## gaseous Ir(MeCp)(C4H6)⁻, doublet, rearranged, anion of: (butadiene)(methylcyclopentadienyl)iridium
ωB97X-D3(BJ) results
remark: the ion is at best metastable
ZPE correction: 5.345 eV

## product complex of the gas-phase reaction Al(CH3CH(CH3)O)(CH3)2 + Si(OH)(CH3)(OSiH3)2 → Al(OSi(CH3)(OSiH3)2)(CH3)2 + CH3CH(CH3)OH, singlet; second reactant: a molecular model of a silanol beside a methyl; surface modeled: a low-k organosilicate
ωB97X-D3(BJ) results
interatomic distance R(Al-O) for the bond cleaved during the reaction: 1.95 Å
Mayer bond order (MBO) of the Al–O bond cleaved during the reaction: 0.50
interatomic distance R(H-O) for the bond cleaved during the reaction: 2.56 Å
Mayer bond order (MBO) of the H–O bond cleaved during the reaction: 0.00
Al-O bond distance (bond that forms during the reaction): 1.76 Å
Mayer bond order for the aluminum–oxygen bond established in the course of the reaction: 0.92

## gas-phase dissociative electron attachment e⁻ + isoprene → CH3CCH2⁻ + C2H3, parent molecule: 2-methyl-1,3-butadiene
CCSD(T)//ωB97X-D3(BJ) results
remark: not checked against measurements
thermodynamic threshold (T = 0 K): 4.15 eV

## clean NiSi(010) surface (indexed in Pnma with b as the shortest axis), surface Si atom (bonded to 4 Ni and Si, and to Cl of the adsorbate; 0.2 Å above the adsorbate-free surface's top heavy atom) beside reacted SiCl2 (split into ClSi (on Ni and Si) and Cl (on Si)), surface coverage 0.89 nm⁻²
r²SCAN on r²SCAN+rVV10 geometries results
remark: the thin slab distorts; the surface is metastable, as it has a lower form; other products may be lower
initial-state Bader charge of Si (no core hole): 0.96 e
Bader charge of Si with the core hole (hole charge included): 0.16 e